Simulation summary

| compound | space group | system | theory | net spin moment [μB/atom] | experiment |
|---|---|---|---|---|---|
| rhombohedral lanthanum orthoferrite | - | uniaxially strained by -3% along [0001] | HSE | 1.00 | unstrained LaFeO3 (orthorhombic perovskite, Pnma): saturation moment per atom 0.0088 μB (single crystal, in a saturating field, weak ferromagnetic moment of canted antiferromagnet) |
| ScAuCo4 | F-43m, cubic | - | HSE | 1.03 | - |